Computed values

Crystal & Symmetry & System & Functional & Remark & Result \\
\hline
ScSbSe3 & P21/m & sheet, 1 layer & HSE06+D3 & - & calculated band gap 1.3 eV \\
V2IrCoGe2 & Pm & Ni substituting for Ir (site 3 of 4), 1 in 8 & PET-OMat-S (machine-learned potential) & - & substitution energy 0.3 eV \\
Mn4AuC2As & P-6m2 & (11-20) surface, 7.4 Å film & PBEsol & - & work function 4.6 eV \\
ScBiO3 & P21/c & (001) surface, 11.3 Å film & TM & doubtful: it includes the strain energy of another functional's geometry & surface energy 0.6 J/m² \\